α-cristobalite SiO2(101) surface with 4.9 single silanol groups/nm², reaction O-H* + Ge2H6 → O-GeH3* + GeH4 (first ligand exchange; GeH3 = germyl), simulation cell of area 1.63 nm² by transition-state theory on rev-vdW-DF2//r2SCAN+rVV10 (remark: r2SCAN+rVV10 missed its lab check on barriers) -> log10 of the reaction rate per free site (s⁻¹) from the gas phase at 1 Torr and 100 °C -19.7, log10 of the reaction rate per free site (s⁻¹) from the gas phase at 1 Torr and 200 °C -15.4, log10 of the reaction rate per free site (s⁻¹) from the gas phase at 1 Torr and 300 °C -12.5, log10 of the reaction rate per free site (s⁻¹) from the gas phase at 1 Torr and 400 °C -10.5, base-10 log of the elementary-step rate constant, in s⁻¹, from the adsorbed initial state at 100 °C -12.6, base-10 log of the elementary-step rate constant, in s⁻¹, from the adsorbed initial state at 200 °C -7.5
2×2 adatom structure of clean Ge(111), reaction GeH3Cl(g) → GeH3* + Cl* (dissociative adsorption; GeH3 goes to the Ge rest atom and Cl to the Ge adatom) at an adatom and the nearest rest atom (bare Ge and bare Ge), surface supercell of 1.66 nm² by transition-state theory on rev-vdW-DF2//r2SCAN+rVV10 (remark: r2SCAN+rVV10 missed its lab check on barriers) -> log10 of the reaction rate per free site in s⁻¹ from the gas at 1 Torr and 300 °C 2.0, log10 of the reaction rate per free site in s⁻¹ from the gas at 1 Torr and 400 °C 2.0, log10 of the reaction rate per free site in s⁻¹ from the gas at 1 Torr and 500 °C 2.0, log10[k(300 °C)/s⁻¹], starting from the adsorbed state 9.4, log10[k(400 °C)/s⁻¹], starting from the adsorbed state 9.7, log10[k(500 °C)/s⁻¹], starting from the adsorbed state 9.9
hydroxylated monoclinic HfO2(-111), with 2.3 terminal OH and 2.3 bridging OH per nm², reaction O-H* + SiH4 → O-SiH3* + H2 (first ligand exchange), 1.31 nm² cell by transition-state theory on RPBE//r2SCAN+rVV10 (remark: r2SCAN+rVV10 missed its lab check on barriers; the saddle may be that of another motion; this method's largest rise lies between other states) -> log10 of the reaction rate per free site (s⁻¹) from the gas phase at 1 Torr and 100 °C -14.5, log10 of the reaction rate per free site (s⁻¹) from the gas phase at 1 Torr and 200 °C -11.2, log10 of the reaction rate per free site (s⁻¹) from the gas phase at 1 Torr and 300 °C -9.0, log10 of the reaction rate per free site (s⁻¹) from the gas phase at 1 Torr and 400 °C -7.5